DFT results

formula; space group; system; method; remark; result
I3 O1 Sb1; #12; -; DFT-LDA; -; near-Fermi-level density of states (DOS, window half-width ≈ 0.2 eV) 0.590 states/eV per atom
Ag1 Al2 Cu1 Hg4; #166; -; GGA-PBEsol; -; near-Fermi-level density of states (DOS, window half-width ≈ 0.2 eV) 0.301 states/eV per atom
N3 Ta1 W2; #155; on the lattice of TaV2N3; SCAN; -; near-Fermi-level density of states (DOS, window half-width ≈ 0.2 eV) 0.371 states/eV per atom
Co7 Pt3; #38; -; r2SCAN meta-GGA; -; "near-Fermi-level density of states (DOS, window half-width ≈ 0.2 eV) 0.785 states/eV per atom; spin polarization near the Fermi level -67.53 %; largest on-site spin moment 2.019 μB"
Ni7 Pt1; #187; +1% uniaxial strain along [11-20]; GGA-PBEsol; -; "near-Fermi-level density of states (DOS, window half-width ≈ 0.2 eV) 1.905 states/eV per atom; spin polarization near the Fermi level -79.70 %; largest on-site spin moment 0.720 μB; E_strained − E_unstrained 0.962 meV per atom; uniaxial normal stress (compression negative) 2.504 GPa"
Ag1 Hf1 Zn2; #225; -; HSE12; -; "near-Fermi-level density of states (DOS, window half-width ≈ 0.2 eV) 0.383 states/eV per atom; average vF 6.284 10⁵ m/s; G_VRH 41.67 GPa; Young's modulus (Voigt–Reuss–Hill average) 110.8 GPa; elastic stiffness c11 138.3 GPa; elastic stiffness c12 92.94 GPa"
mercurous fluoride; #225; -; r2SCAN+D4; -; "near-Fermi-level density of states (DOS, window half-width ≈ 0.2 eV) 0.429 states/eV per atom; average vF 5.867 10⁵ m/s"
Au1 Bi1 Pb1; #156; -; SCAN; -; "near-Fermi-level density of states (DOS, window half-width ≈ 0.2 eV) 0.418 states/eV per atom; average vF 8.889 10⁵ m/s"
In2 Ni5 Pb1; #139; -; GGA-PBEsol; -; "near-Fermi-level density of states (DOS, window half-width ≈ 0.2 eV) 0.626 states/eV per atom; G_VRH 34.96 GPa; Young's modulus (Voigt–Reuss–Hill average) 97.14 GPa; elastic stiffness c11 154.0 GPa; elastic stiffness c12 143.8 GPa; elastic stiffness c13 137.7 GPa"
Ba3 Ge2 Hg4; #12; -; DFT-LDA; -; near-Fermi-level density of states (DOS, window half-width ≈ 0.2 eV) 0.409 states/eV per atom
Cd1 S1 Se1 Sn1; #25; -; rVV10; -; near-Fermi-level density of states (DOS, window half-width ≈ 0.2 eV) 0.237 states/eV per atom
Mn2 O5 Sr3; #65; -; r2SCAN meta-GGA; -; "near-Fermi-level density of states (DOS, window half-width ≈ 0.2 eV) 0.135 states/eV per atom; spin polarization near the Fermi level 7.01 %; largest on-site spin moment 3.444 μB"
Mo1 Te6 V2; #12; -0.75% uniaxial strain along [100]; r2SCAN+D3(BJ); doubtful; near-Fermi-level density of states (DOS, window half-width ≈ 0.2 eV) 0.348 states/eV per atom
Pt1 Ru1 Ta2; #65; -1.6% uniaxial strain along [001]; GGA-PBEsol; -; "near-Fermi-level density of states (DOS, window half-width ≈ 0.2 eV) 0.645 states/eV per atom; E_strained − E_unstrained 2.132 meV per atom; uniaxial normal stress (compression negative) -1.480 GPa"
Cd3 Mg1 O4; #47; -1.5% biaxial strain in the (001) plane; GGA-PBEsol; -; "near-Fermi-level density of states (DOS, window half-width ≈ 0.2 eV) 0.075 states/eV per atom; E_strained − E_unstrained 4.084 meV per atom; direction-averaged in-plane stress σip (positive for tension) -3.430 GPa"
O1 Ti6; #162; -3.6% biaxial strain in the (11-20) plane; TM; -; near-Fermi-level density of states (DOS, window half-width ≈ 0.2 eV) 0.789 states/eV per atom